Simulation summary

CsZnAs in C2/m, (010) surface, 10.4 Å film / HSE06 / ionization energy: 3.65 eV
Ba3GeO in Pnma, (100) surface, 15.1 Å film / r²SCAN / ionization energy: 1.71 eV
ordered Cd₀.₈Zn₀.₂S, slab cut parallel to the (010) plane, roughly 10 Å in thickness, corresponding to a {110} face of the cubic parent / HSE06 / ionization energy: 6.59 eV
GeSe (germanium selenide), Al_Ge in a sheet, with 6.25% aluminum / HSE06 (remark: doubtful) / ionization energy: 5.10 eV
orthorhombic GeO (germanium monoxide) in Pca2₁, two-dimensional structure, thickness of 2 layers / r2SCAN+rVV10 / ionization energy: 5.56 eV
monoclinic Ni₂PtF₈ (001) in C2/m, 8.3 Å thin film / r2SCAN+rVV10 (remark: not the ground state) / ionization energy: 7.34 eV
Sn₃S₄Se₂, neutral V_Sn in a sheet, 36-site supercell / r²SCAN (remark: doubtful) / ionization energy: 6.18 eV
Ga2AlAs3 in C2, (100) surface, 12.0 Å film / PBEsol+D3 / ionization energy: 4.99 eV
geikielite (magnesium titanate), (101̄1)-oriented surface, 16.7 Å thin film / HSE06 / ionization energy: 7.27 eV
V2O5 in C2/m, sheet, 1 layer / HSE06+D3 / ionization energy: 9.87 eV
monoclinic RbLiCd₃O₄ (010) in Cm, 5.5 Å thin film / GAM / ionization energy: 4.53 eV
monoclinic Ag₂Sn₃Se₈ (110) in C2/m, 13.0 Å thin film / N12 / ionization energy: 5.01 eV